compound & system & functional & remark & result \\
\hline
AlHMe2 adsorbed on fluorinated monoclinic HfO2(-111), with 18.3 F per nm² & coverage 0.76 per nm², intact & r2SCAN+rVV10 & the surface is metastable, as it has a lower form; at best metastable, as a reacted form is lower in r2SCAN+rVV10; a bond of the surface opens & net Bader charge on the adsorbate 0.24 e; vacuum level shift on adsorption -0.09 eV \\
amorphous In-Ga-Zn oxide (In:Ga:Zn = 3:1:1) & O atom (bonded to 2 In and 2 Ga; to 2 In and 1 Ga without the defect; 3.57 Å from the defect) at interstitial H (charge -1; as H on metal; nearest metals Ga at 1.7 Å, In at 1.8 Å, Zn at 2.7 Å, In at 3.2 Å and In at 3.3 Å) & LAK on r2SCAN geometries & such values missed their lab check; a learned potential made the glass; usually not the lowest form at this charge & quadrupole coupling C_Q of ¹⁷O 2.39 MHz \\